Simulation summary

formula; space group; system; theory; remark; theoretical smallest direct gap [eV]
monoclinic Ge3SiO8; No. 10; under biaxial strain of +1% in the (100) plane; GW (G0W0@PBE); -; 4.402
tetragonal La2TiRuO6; No. 123; -; DFT (PBE); doubtful: the gap is so narrow that the bands may be crossed or inverted; 0.676
Ruddlesden-Popper Sr2TiO4; I4/mmm; -; HSE06 hybrid DFT; -; 3.627
Janus SnSSe; No. 156; -; r2SCAN+D3(BJ); -; 1.790
tetragonal ZrOS; -; -; HSE06@PBE; -; 1.770
NaMgAs; P4/nmm; at 2 GPa; DFT-LDA; -; 1.094
SnSi3O8; C2/m; -; r2SCAN meta-GGA; -; 3.860
rhombohedral MgHgS2; No. 160; under biaxial strain of -1.5% in the (0001) plane; HSE06@PBE; -; 1.715
ScAlN2; P3m1; -; r2SCAN meta-GGA; -; 3.602
elpasolite-type Cs2AgInF6; -; -; DFT (PBEsol); -; 1.937
β-Zn2V2O7; C2/m; +3% biaxial strain in the (010) plane; GW (G0W0@PBE); -; 4.002
tetragonal Al4P2AsSb; No. 111; uniaxial [110] strain of -3.6%, laterally clamped; GW (G0W0@PBE); -; 0.823